Computed values

compound	symmetry	method	result	experiment
Cs$_{3}$AlO$_{3}$	P2$_{1}$/c, No. 14	r²SCAN	density ρ 4.75 g/cm3; E$_{compound}$ − E$_{competing}$ phases -9 meV/atom; cohesive energy (E$_{coh}$) 4.11 eV/atom	-
vanadium dioxide	P2$_{1}$/c, No. 14	SCAN	density ρ 4.20 g/cm3	density = 4.65 g/cm³ (monoclinic, X-ray density)
AlSiCN	P3m1, No. 156	r²SCAN	density ρ 3.24 g/cm3; cohesive energy (E$_{coh}$) 6.10 eV/atom	-
RuAsTe	P2$_{1}$/c, No. 14	r²SCAN	density ρ 8.43 g/cm3; E$_{compound}$ − E$_{competing}$ phases -50 meV/atom; cohesive energy (E$_{coh}$) 4.29 eV/atom	density = 8.58 g/cm³ (arsenopyrite type, 298 K, X-ray density)